Calculations on GaNbWO6 in P4_2nm with r2SCAN yield a magnetic moment of 0.00 Bohr magnetons per atom.
With r2SCAN, we obtain for Ti7CrC8 in Fm-3m a magnetic moment of 0.00 Bohr magnetons per atom.
With rev-vdW-DF2, we obtain for YSbS3 in Pnma a magnetic moment of 0.00 Bohr magnetons per atom.
With r2SCAN, we obtain for FeAg in P4/mmm a magnetic moment of 1.52 Bohr magnetons per atom.
Calculations on CaCO3 in Cmcm with r2SCAN yield a magnetic moment of 0.00 Bohr magnetons per atom.
With r2SCAN, we obtain for LiTcO4 in P2_1/c a magnetic moment of 0.00 Bohr magnetons per atom.
Calculations on Cu3GaO6 in Pna21 with r2SCAN yield a magnetic moment of 0.20 Bohr magnetons per atom.
Calculations on Mn2P in P4/nmm with r2SCAN yield a magnetic moment of 0.00 Bohr magnetons per atom.
With r²SCAN+U, we obtain for Ni3TiO5 in P3 (remark: the magnetic order is undecided) a magnetic moment of 0.07 Bohr magnetons per atom.
With r²SCAN+rVV10, we obtain for PtVSbS6 in P2/c a magnetic moment of 0.00 Bohr magnetons per atom.
With r2SCAN, we obtain for ZrTi2C in R-3m a magnetic moment of 0.00 Bohr magnetons per atom.
With r²SCAN+U, we obtain for DyNiPtO4 in P21/c (remark: 4f moments left out; the magnetic order is undecided) a magnetic moment of 0.22 Bohr magnetons per atom.
With r2SCAN, we obtain for Tl4SiO4 in P213 a magnetic moment of 0.00 Bohr magnetons per atom.
With r²SCAN+U, we obtain for KNiO2 in P2_1/c (remark: the magnetic order is undecided) a magnetic moment of 0.00 Bohr magnetons per atom.
Calculations on FeGaB in Cmcm with r2SCAN yield a magnetic moment of 0.58 Bohr magnetons per atom.
Calculations on Fe3AlO6 in Ia-3 with r²SCAN+U yield a magnetic moment of 0.00 Bohr magnetons per atom.
Calculations on Y2Zn6Ge3 in P-62m with r2SCAN yield a magnetic moment of 0.00 Bohr magnetons per atom.
Calculations on Li7O3 in P-3m1 with r2SCAN yield a magnetic moment of 0.00 Bohr magnetons per atom.
Calculations on Cs2LiGaI6 in Imm2 with r²SCAN+rVV10 yield a magnetic moment of 0.00 Bohr magnetons per atom.
With r²SCAN+U, we obtain for CaLaNiFeO6 in Pc a magnetic moment of 0.50 Bohr magnetons per atom.
Calculations on CsAgSn2 in Fd-3m with r2SCAN yield a magnetic moment of 0.00 Bohr magnetons per atom.
Calculations on Ba5Zr2P3 in P4/mmm with r2SCAN (remark: the magnetic order is undecided) yield a magnetic moment of 0.00 Bohr magnetons per atom.
Calculations on Li2MgTiCu2Ga2 in P-4m2 with PBEsol yield a magnetic moment of 0.00 Bohr magnetons per atom.
With r2SCAN, we obtain for La2MoO6 in I-42m a magnetic moment of 0.00 Bohr magnetons per atom.
With r2SCAN, we obtain for Nb7Fe6B8 in P6/m a magnetic moment of 0.00 Bohr magnetons per atom.
With r²SCAN+rVV10, we obtain for GeSbBr8 in R-3m a magnetic moment of 0.00 Bohr magnetons per atom.
Experimentally, Mn2Ga (D022, I4/mmm) has a saturation moment per atom of 0.47 μB. Calculations on Mn2Ga in P6_3/mmc with r2SCAN yield a magnetic moment of 0.00 Bohr magnetons per atom.
With r2SCAN, we obtain for Cs3Fe2Br9 in R-3c a magnetic moment of 0.00 Bohr magnetons per atom.
Calculations on MnSc2In2Al3O12 in P-6m2 with r2SCAN yield a magnetic moment of 0.00 Bohr magnetons per atom.
Calculations on Ca3TiOS4 in Pca2_1 with r2SCAN yield a magnetic moment of 0.00 Bohr magnetons per atom.
With r2SCAN, we obtain for BaAg2O2 in I4_1/amd a magnetic moment of 0.00 Bohr magnetons per atom.
Calculations on NiCoSnS4 in Imma with r²SCAN+rVV10 yield a magnetic moment of 0.14 Bohr magnetons per atom.